| Compound | Symmetry | System | Theory | Remark | E_form [eV] |
|---|---|---|---|---|---|
| intermetallic PdCuIn4 | I422 | neutral N(i), 24-atom cell, chemical potentials of the pure elements | mBEEF | doubtful: it includes the strain energy of another functional's geometry | 1.18 |
| intermetallic IrCu2Al9 | P4/mmm | neutral V(Ir), 48-atom cell, chemical potentials of the pure elements | r2SCAN-L | doubtful: it includes the strain energy of another functional's geometry | 2.48 |
| gamma-GdH3 | - | neutral V(Gd), 24-atom cell, Gd-rich growth conditions | r²SCAN | doubtful: it includes the strain energy of another functional's geometry | 7.36 |
| CaLaGaSi (calcium lanthanum gallium silicide) | Amm2 | neutral Si(i), 28-atom cell, chemical potentials of the pure elements | r2SCAN+D3(BJ)-ATM | doubtful: it includes the strain energy of another functional's geometry | 1.11 |
| Sr4YSe5 (strontium yttrium selenide) | I4/m | neutral V(Sr), 30-atom cell, chemical potentials of the pure elements | HSE | doubtful: it includes the strain energy of another functional's geometry | 1.45 |
| In2NAs | P1 | neutral F(i), 24-atom cell, chemical potentials of the pure elements | r2SCAN+D4 | - | -2.74 |
| Ge4Si3 | I-4m2 | neutral Si vacancy (site 3 of 3), 28-atom cell, Si-rich | rev-vdW-DF2 | doubtful: it includes the strain energy of another functional's geometry | 2.20 |
| intermetallic Ti5NbIr6 | Immm | neutral V(Ti) (next to 8 Ir, 2 Nb and 2 Ti), 24-atom cell, chemical potentials of the pure elements | MACE-MPA-0 (machine-learned potential) | - | 2.70 |
| Ag12Zn3Ga | P4/mmm | neutral Ag vacancy (site 4 of 5), 32-atom cell, from the pure elements | r²SCAN | - | 0.64 |
| intermetallic TiPd14Sn | P4/mmm | neutral V(Pd) (site 4 of 5), 32-atom cell, chemical potentials of the pure elements | r2SCAN+D3(BJ)-ATM | - | 1.11 |
| intermetallic TiMo8 | I4/mmm | neutral H(i), 27-atom cell, Ti-rich growth conditions | rev-vdW-DF2 | doubtful: it includes the strain energy of another functional's geometry | 0.05 |
| HfGeO4 | P21212 | neutral Ge(Hf), 24-atom cell, chemical potentials of the pure elements | mBEEF | doubtful: it includes the strain energy of another functional's geometry | 6.15 |
| SrGa4O7 | Pmn21 | neutral Ga vacancy (site 1 of 2), 48-atom cell, from the pure elements | LDA | doubtful: it includes the strain energy of another functional's geometry | 8.35 |
| ordered Sn0.125Ge0.6875Si0.1875 | Pm | neutral Si(Ge) (site 5 of 11), 32-atom cell, chemical potentials of the pure elements | AM05 | doubtful: it includes the strain energy of another functional's geometry | 0.13 |
| Zr3Mo3N4 (zirconium molybdenum nitride) | R32 | neutral N(i), 40-atom cell, chemical potentials of the pure elements | HSE | doubtful: it includes the strain energy of another functional's geometry | -0.77 |
| NbVB | I4/mmm | neutral B vacancy, 30-atom cell, from the pure elements | GGA-PBEsol | - | 3.41 |
| intermetallic YPt2Cu2 | I4/mmm | neutral Cu(i), 25-atom cell, chemical potentials of the pure elements | PET-OMAD-S (machine-learned potential) | - | 0.32 |
| portlandite CaH2O2 | - | neutral V(Ca), 45-atom cell, chemical potentials of the pure elements | r²SCAN | - | 11.10 |
| In6ReO12 (indium rhenium oxide) | R-3 | neutral H(i), 38-atom cell, chemical potentials of the pure elements | r2SCAN+rVV10 | doubtful: it includes the strain energy of another functional's geometry | -0.09 |
| intermetallic HfRh2Al5 | I4/mmm | neutral Hf(Al) (13-fold site), 40-atom cell, chemical potentials of the pure elements | MACE-MPA-0 (machine-learned potential) | - | 0.77 |
| ordered GaTe0.25Se0.75 | Pmn21 | neutral V(Ga) (site 3 of 4), 32-atom cell, chemical potentials of the pure elements | TM | doubtful: it includes the strain energy of another functional's geometry | 2.20 |
| HfInSe2 | R3m | neutral Se vacancy (site 1 of 2), 28-atom cell, from the pure elements | r²SCAN | - | 3.65 |
| intermetallic PtCu5 | Cm | neutral Cu(Pt), 36-atom cell, Cu-rich growth conditions | PET-OMat-S (machine-learned potential) | - | 0.01 |
| Y3Ni7Ge4 (yttrium nickel germanide) | C2/m | neutral V(Y) (site 2 of 2), 28-atom cell, chemical potentials of the pure elements | LDA | doubtful: it includes the strain energy of another functional's geometry | 4.68 |